DFT results

r²SCAN ΔSCF on r²SCAN+rVV10 geometries run on α-cristobalite SiO2(101) slab with single (Q3) silanols at a coverage of 4.9 nm⁻², surface O atom (bonded to Si, and to Zr of the adsorbate; 0.4 Å below the adsorbate-free surface's top heavy atom) beside reacted Zr(OiPr)4 (turned into C12H29O4Zr (with H from the slab, on O)), surface concentration Γ = 0.61 nm⁻² (remark: its lab check passed, but had no case like this; other products may be lower) finished: O 1s binding energy (referenced to the vacuum level of the adsorbate-free surface, calibrated to one measured line) = 535.69 eV, O 1s core-level shift with respect to the substrate line = -2.28 eV, initial-state part of BE(O 1s) − BE(substrate O 1s) = -1.59 eV, final-state (screening) contribution to the O 1s binding energy shift from the substrate line = -0.69 eV
PBEsol ΔSCF on r²SCAN+rVV10 geometries run on hydroxyl-covered (0001) face of alpha-Al2O3 bearing 15.3 bridged OH groups per square nanometre, O atom (in C4H10AlO; bonded to C and Al; accepting an H bond from O) of the adsorbed product of the step O-AlEt2* + H2O2 → O-AlEt(OEt)* + H2O (earlier: AlEt3 monomer binds at O-H and loses Et as C2H6), surface concentration Γ = 0.73 nm⁻² (remark: its lab check passed, but had no case like this; the product may have lower forms) finished: O 1s binding energy (referenced to the vacuum level of the adsorbate-free surface, calibrated to one measured line) = 535.35 eV, O 1s core-level shift with respect to the substrate line = 1.01 eV
r²SCAN ΔSCF on r²SCAN+rVV10 geometries run on pristine (001) facet of m-HfO2, surface O atom (bonded to 2 Hf, and to C of the adsorbate; level with the adsorbate-free surface's top heavy atom) beside intact adsorbed hexafluorobutadiene, surface concentration Γ = 0.95 nm⁻² (remark: its lab check passed, but had no case like this; the surface is metastable, as it has a lower form; at best metastable, as a reacted form is lower; a bond of the surface opens) finished: O 1s binding energy (referenced to the vacuum level of the adsorbate-free surface, calibrated to one measured line) = 538.27 eV, O 1s core-level shift with respect to the substrate line = 2.22 eV, initial-state part of BE(O 1s) − BE(substrate O 1s) = 1.22 eV, final-state (screening) contribution to the O 1s binding energy shift from the substrate line = 1.00 eV
PBEsol ΔSCF on r²SCAN+rVV10 geometries run on clean wurtzite ZnO(10-10), surface O atom (bonded to 3 Zn, and to Ti of the adsorbate; level with the adsorbate-free surface's top heavy atom; one of 2 alike) beside the adsorbed product of the step Ti(OiPr)4 → Ti(OiPr)3* + OiPr*, surface concentration Γ = 0.75 nm⁻² (remark: its lab check passed, but had no case like this; the product may have lower forms) finished: O 1s binding energy (referenced to the vacuum level of the adsorbate-free surface, calibrated to one measured line) = 535.67 eV, O 1s core-level shift with respect to the substrate line = 0.05 eV